Calculated properties

As measured, Al0.5In0.5P (alloy, F-43m) has a smallest direct gap of 2.61 eV (film, 6e+17 carriers per cm³, p-type cladding layer in laser structure, photoreflectance). According to HSE06@PBE, the (11-20) surface of InAlP2 (space group P3m1) (10.0 Å film) has a computed lowest direct bandgap of 2.509 eV.